formula & space group & system & method & remark & result \\
\hline
hydroxylated α-cristobalite SiO$_{2}$(101) (single silanols, 4.9 OH/nm²) & - & C atom (in a molecule with no bond to the surface; bonded to 3 H and C; one of 3 alike) of intact adsorbed dicobalt hexacarbonyl tert-butylacetylene, adsorption density 0.61 nm⁻² & PBEsol ΔSCF on r²SCAN+rVV10 geometries & its lab check passed, but had no case like this & C 1s BE (vs. E$_{vac}$ of the adsorbate-free surface, one-point calibration to experiment) 289.83 eV \\
α-Al$_{2}$O$_{3}$ & - & carbon-zirconium pair (CAl–ZrAl), charge +2, atom: Zr with 6 O at 2.03 to 2.07 Å, part of the defect & PBEsol ΔSCF on r²SCAN geometries & such values missed their lab check, which had only other elements & ΔE$_{B}$(Zr 3d) relative to Zr_Al (q = +1) -0.40 eV \\
hydroxylated anatase TiO$_{2}$(001) surface with a terminal OH density of 4.7 nm⁻² & - & reaction O-H* + O-Ti(C5Me5)(OMe)2* → (O)2Ti(C5Me5)(OMe)* + MeOH (later ligand exchange; following O-H* + Ti(C5Me5)(OMe)3 → O-Ti(C5Me5)(OMe)2* + MeOH; the grafted Ti is bonded to one O of the surface), surface supercell of 1.28 nm² & ωB97M-V//r²SCAN+rVV10 & r2SCAN+rVV10 missed its lab check on barriers; a lower path may exist & E$_{a}$ 0.46 eV; reverse activation energy from the adsorbed products 0.31 eV; max(E$_{j}$ − E$_{i}$) over all states i and later states j of the reaction path, including the desorbed state 0.60 eV \\
monoclinic HfO$_{2}$ & #14 & silicon-tantalum pair (SiHf–TaHf), lowest-energy configuration for each charge state & HSE06 & not checked against measurements & formation enthalpy change ΔH$_{f}$ of the defect (q = +1, E$_{F}$ = E$_{VBM}$) at -1.5% hydrostatic volumetric strain -103 meV; formation enthalpy change ΔH$_{f}$ of the defect (q = +1, E$_{F}$ = E$_{VBM}$) at +1.5% hydrostatic volumetric strain 83 meV; formation enthalpy change of the defect in charge state +1 with -2% equibiaxial strain in the (001) plane, Fermi energy at the valence-band edge -465 meV; formation enthalpy change of the defect in charge state +1 with +2% equibiaxial strain in the (001) plane, Fermi energy at the valence-band edge 165 meV; strain-induced shift in formation energy for charge state q = +1 with E$_{F}$ at the valence band maximum, uniaxial stress along [100], ε = -1% -32 meV; strain-induced shift in formation energy for charge state q = +1 with E$_{F}$ at the valence band maximum, uniaxial stress along [100], ε = +1% 24 meV \\
clean Si$_{0.75}$Ge$_{0.25}$(001)(2×1) & - & band of the rock of PH2 bonded to Si (one mode per cell) at the reacting site after the step PH3(g) → PH2* + H* (at the two atoms of one dimer (bare Si and bare Si)), simulation cell of 2.4 nm² & rev-vdW-DF2 & not checked against measurements; the product may have lower forms & IR intensity per cell with the field normal to the surface 2.1 km/mol \\
Al & #225 & substitutional Sb on the Al site at the 1/2⟨110⟩ 60° dislocation, dislocation with b = 1/2⟨110⟩ lying along ⟨110⟩ in the (111) slip plane, defect–image distance 8.5 Å along the line & PBEsol & - & Sb nearest-neighbour distance in bulk 2.90 Å; Löwdin charge of Sb in the bulk 0.33 e \\
MeOH adsorbed on Si(111), with one F on each top Si atom & - & coverage 0.87 per nm², intact & ωB97M-V//r²SCAN+rVV10 & not checked against measurements; an idealized termination & adsorption energy (negative if bound) -0.42 eV \\
F on O's site in amorphous Ga2O3 & - & mean over sites & HSE06 & a learned potential made the glass; not checked against measurements & Fermi level, counted upwards from the conduction band minimum, at which the ion takes two electrons and parts into a neutral O vacancy and a distant ion (charge +1) -0.11 eV \\
amorphous mixed oxide of indium, gallium and zinc in the atomic proportions 5:1:6 & - & Zn atom (bonded to 3 O and 1 H; to 3 O without the defect; 2.08 Å from the defect) at an O vacancy holding two H (charge 0; as two H on metals; the missing O was bonded to 4 Zn; nearest metals Zn at 1.9 Å, Zn at 1.9 Å, Zn at 1.9 Å, Zn at 2.2 Å and Ga at 3.5 Å) & HSE06 on r²SCAN geometries & such values missed their lab check; a learned potential made the glass & ⁶⁷Zn quadrupole coupling constant (C_Q) 47.2 MHz \\
β-Si$_{3}$N$_{4}$(0001) with 6.0 NH$_{2}$/nm² and 6.0 NH/nm² & - & band of the antisymmetric Si-N stretch of NH bonded to two Si (2 modes per cell) at the reacting site before the step N-H* + HfBr4 → N-HfBr3* + HBr, simulation cell of 1.5 nm² & r²SCAN+rVV10 & such values missed their lab check in r2SCAN+rVV10; less sure, as it couples to atoms that were held & min. harmonic freq. in the band 946 cm-1; maximum harmonic wavenumber among the band's modes 953 cm-1 \\
reaction Ir(EtCp)(CO)2* → Ir(cyclo[C(CHCH3)CHCHCHCH])(CO)2* + H* on Ir(111) precovered with 5.6 NH per nm² & - & A = 1.61 nm² & harmonic transition-state theory on optB88-vdW//rev-vdW-DF2 & the same calculation in rev-vdW-DF2 missed its lab check on clean surfaces' barriers; the layer rearranges into a higher form than its reference, and a lower one may exist; an adsorbate's ring lies on the surface, and has nearly left its metal; the layer has a lower arrangement that the search missed; the search may have missed a lower arrangement of the layer; may be too fast, as any rise to the separated fragments isn't counted & decadic logarithm of the forward rate coefficient in s⁻¹ at 200 °C 6.8; decadic logarithm of the forward rate coefficient in s⁻¹ at 300 °C 7.8; decadic logarithm of the forward rate coefficient in s⁻¹ at 400 °C 8.6 \\
amorphous mixed oxide of indium, gallium and zinc in the atomic proportions 1:1:4 & - & O atom (bonded to 1 Ga and 2 Zn; 2.59 Å from the defect) at an O vacancy holding one H (charge -1; as H on metal; the missing O was bonded to 1 In and 2 Zn; nearest metals Zn at 1.6 Å, Zn at 1.8 Å, In at 1.8 Å, Zn at 2.8 Å and In at 2.9 Å) & LAK on r²SCAN geometries & such values missed their lab check; a learned potential made the glass; metals trap two of the electrons, and in HSE06 such forms are almost never as stable as charge +1 & C_Q (e²qQ/h) of ¹⁷O 3.93 MHz \\
4H-SiC & #186 & vacancy-fluorine pair (V$_\text{Si}$–F$_\text{i}$), Si_k site, net magnetic moment 1 μB when the charge is -2 and 0 μB when it is -3 & r2SCAN & such energies were too low in their lab check & vertical defect-to-conduction-band transition energy, initial charge -3 0.32 eV; vertical PL energy, valence band hole captured by the defect at q = -3 2.29 eV \\
2H-WS$_{2}$ & - & nitrogen-tantalum pair (NS–TaW), 2H polytype, at the measured lattice, charge -1, Cs symmetry, local vibrational mode: the 3rd highest of 4 & r2SCAN & - & isotopic shift in harmonic frequency on replacing the defect's ¹⁴N with ¹⁵N -18.6 cm-1 \\
Al-Sc compound Al$_{3}$Sc & #221 & Ca dissolved, rich limits from the elemental reference phases or the onset of spontaneous vacancy formation, neglecting secondary compound phases & PBEsol on r²SCAN geometries & the same calculation in r2SCAN missed its lab check & equilibrium activation energy Q for diffusion via Al vacancies in the Al-rich limit, measured from its lowest-energy site 5.04 eV; equilibrium activation energy for diffusion by the Al vacancy mechanism, relative to its most stable site (Sc-rich limit) 1.89 eV \\
tetragonal rutile SnO$_{2}$ & - & nitrogen-nitrogen pair (NO–NO), charge 0, spin 1, about C2h symmetry, nucleus: O with 3 Sn at 2.04 to 2.08 Å, 2.66 Å from the atom with the most spin, mean of 2 alike & PBEsol on HSE06 geometries & - & ¹⁷O Fermi contact term 2.61 MHz; anisotropic ¹⁷O hyperfine coupling constant b (A∥ = a + 2b) -1.13 MHz; quadrupolar coupling constant χ of oxygen-17 5.96 MHz; net spin within the atom's Voronoi cell 0.007 electrons \\
wurtzite Al0.67Sc0.33N with As on 8.33% of the anion sites & - & stress-free, one quasi-random Al32Sc16N44As4 cell & r²SCAN+rVV10 & - & static dielectric tensor component ε$_{11}$ = ε$_{22}$ at constant strain (3 ∥ c) 10.78; static dielectric constant along c at fixed strain 13.92 \\
a shorted capacitor of wurtzite Al0.67Sc0.33N (0001) between Ti-ended TiN(111) electrodes & - & 8 cation planes thick, ordered alloy with zigzag chains of the rarer cation, rock-salt TiN strained to fit the film, single domain, with Y in place of all the outermost cations at its top interface, polarized toward the top interface, planes counted from the interface that the polarization points away from & r²SCAN+rVV10 & not checked against measurements; the electrode is strained by up to 5.6%; an interface reacted & layer-resolved density of states at E$_{F}$ for cation layer 7 0.022 per eV per cation; layer-resolved density of states at E$_{F}$ for cation layer 8 0.28 per eV per cation \\
amorphous Ga-Zn-O with Ga:Zn = 2:1 & - & Ga atom (neighbours O at 1.87, 1.91, 1.93, 1.93 and 2.07 Å; nearest metal Ga at 2.99 Å; 5.38 Å from the defect) at an O vacancy holding one H (charge 0; as H on metal; the missing O was bonded to 2 Ga and 1 Zn; nearest metals Zn at 1.7 Å, Ga at 1.8 Å, Ga at 2.2 Å, Zn at 3.8 Å and Zn at 3.8 Å) & r2SCAN & a learned potential made the glass; the structure isn't a minimum in HSE06; it may ionize in a larger cell; this form is never the stable one in HSE06 & s-orbital spin population in the atom's PAW sphere 0.007 electrons; p-projected spin density integrated over the atomic PAW sphere 0.003 electrons; local d spin magnetization in the PAW sphere 0.001 electrons \\
Zr & #194 & diffusion of interstitial chromium & RPBE on r²SCAN geometries & - & magnetic moment of Cr in the lowest-energy state 0 μ_B \\
hydrogenated a-Si containing 10 atomic percent hydrogen (represented by H$_{12}$Si$_{108}$) & - & reaction Si-H + H2S → Si-SH + H2 of one molecule with one Si-H bond, at one 1.49 Å bond picked as typical, with the attacked Si bonded to 1 H and 3 Si, and the leaving H to 1 Si, at the transition state & r²SCAN+rVV10 & a learned potential made the glass; other bonds change too & imaginary frequency ν‡ with the rest of the glass network frozen 446 cm-1; separation between the Si under attack and the departing H 1.81 Å; distance between the attacked Si and the S of the molecule 2.94 Å; distance between the attacking molecule's sulfur and the transferring hydrogen 2.03 Å; internuclear distance r between the leaving and transferred H atoms 0.84 Å \\
interstitial H in amorphous In-Sn oxide (In:Sn = 5:1) & - & Fermi level at the conduction band minimum, against ½H2 & HSE06 (relaxed in HSE06) & a learned potential made the glass; not checked against measurements & standard deviation of the formation energy over sites, charge state +1 0.22 eV; formation energy standard deviation across sites (charge -1, -1 state restricted to the hydride) 0.42 eV \\
titanium aluminum nitride (Ti$_{2}$AlN) & #194 & MAX structure, stretched along [10-10] with every other stress component held at zero & PBEsol & - & true tensile stress at 30% strain 25.6 GPa \\
As on Ga's site near the interface of HfO2 on GaAs(110) & - & 4.9 Å into the GaAs from interface 2, the lower (110) face of GaAs against HfO2, at a site bonded to 4 As & r2SCAN & one site in one model; one charge is only metastable; the same calculation in HSE06 missed its lab check & Fermi level position above the GaAs VBM where the stable charge state changes between 0 and -1 1.31 eV; Fermi level position above the GaAs VBM where the stable charge state changes between 0 and -2 1.02 eV \\
In_4/θ-TaN(0001) with 1 ML NH occupying the next N sites & - & lowest-energy flat-lying configuration & PBEsol & an idealized termination & minimum In–In distance within the cluster 3.08 Å; minimum distance to surface H atoms 2.37 Å; q$_{B}$(cluster) 1.90 e; Hirshfeld-partitioned net spin moment on the supported cluster 0.0 μ_B; adhesion energy relative to the free cluster frozen in its supported geometry (positive = bound) 2.67 eV \\
bare monoclinic ZrO2(-111) & - & C atom (bonded to 3 H and Si; one of 3 alike) of intact adsorbed SiMe3(OMe), coverage 0.75 per nm² & r²SCAN on r²SCAN+rVV10 geometries & at best metastable, as a reacted form is lower & Bader effective charge of carbon in the ground state -0.60 e; Bader charge on C in the core-hole state, including the charge of the hole -1.38 e; adsorbate Bader electron gain in the core-hole state (overstates charge transfer) 0.08; difference between the highest and lowest initial-state C 1s shifts of like atoms 0.56 eV \\
amorphous mixed oxide of indium, gallium and zinc in the atomic proportions 3:2:1 & - & O atom (bonded to 2 In, 1 Ga and 1 Zn at 1.89 to 2.31 Å), no defects, quench #7 & r²SCAN with semicore states & such values missed their lab check; a learned potential made the glass & C_Q (e²qQ/h) of ¹⁷O 2.26 MHz \\
zinc telluride (ZnTe) & #216 & chlorine-hydrogen pair (Cl$_\text{Te}$–H$_\text{i}$), charge 0, C2v symmetry, local vibrational mode: the highest of 4, an asymmetric Zn-H-Zn stretch & r2SCAN & rough, as the stretch pulls hard on its neighbours & harmonic wavenumber ν̃ 1481 cm-1; harmonic mode frequency ω (64-site supercell, Brillouin zone sampled at one point) 1484 cm-1; wavenumber ν̃ in the harmonic approximation for ²H on the defect's H site 1051 cm-1 \\
(100)-oriented freestanding β-Ga$_{2}$O$_{3}$ (C2/m) film 6 cation layers thick & - & indexed on a 12.2 × 3.0 × 5.8 Å cell, 2×1 cell, bare, doped with 1 Mg for Ga and 1 interstitial H per 35 Å² cell, dopants in the second cation layer & r²SCAN+rVV10 & not checked against measurements & mean change on doping in the bond vectors of cation layer 1, counted from the face near the dopants 0.03 Å; mean change on doping in the bond vectors of cation layer 2, counted from the face near the dopants 0.14 Å; mean change on doping in the bond vectors of cation layer 3, counted from the face near the dopants 0.06 Å; mean change on doping in the bond vectors of cation layer 4, counted from the face near the dopants 0.02 Å; mean change on doping in the bond vectors of cation layer 5, counted from the face near the dopants 0.01 Å; mean change on doping in the bond vectors of cation layer 6, counted from the face near the dopants 0.00 Å \\
N$_{2}$H$_{4}$(ads) → NH$_{2}$NH(ads) + H(ads) on Ru(0001) at a F precoverage of 11.8 nm⁻² & - & A = 1.02 nm² & harmonic transition-state theory on rev-vdW-DF2 & this method missed its lab check on clean surfaces' barriers; the barrier may be too high, as the path starts above the reactants' lowest state; any barrier to entering the layer is left out & log10 of the reactive sticking probability at 300 °C, assuming no blocking by the layer 0.0 \\
hydroxylated ZnO (wurtzite) (0001), 5.6 bridging OH/nm^2 & - & reaction O-SnMe3* + H2O → O-SnMe2(OH)* + CH4 (co-reactant's ligand exchange; following O-H* + SnMe4 → O-SnMe3* + CH4; the grafted Sn is bonded to one O of the surface), surface supercell of 1.08 nm² & HSE06-D3(BJ)//r²SCAN+rVV10 & r2SCAN+rVV10 missed its lab check on barriers; a higher saddle may lie on the way; the barrier may be largely the molecule's release from another site; the polar slab has an unscreened field; the saddle covers only a later part of the step; the saddle covers only part of the step & reverse activation energy from the adsorbed products 1.39 eV \\
one F atom on free-standing monolayer 1H-WS2 with one S vacancy in the upper face & - & - & RPBE-D3(0) on r²SCAN+rVV10 geometries & r2SCAN+rVV10 missed the one such barrier measured; bonds of the sheet break open; partly strain, at r2SCAN+rVV10's lattice constant & relative energy ΔE at the permeation TS (vs. free atom) 2.33 eV; transition-state energy for crossing the sheet vs. ½ F$_{2}$ 3.31 eV; transmission transition-state energy referenced to the adsorbed atom on the undefected layer 3.73 eV \\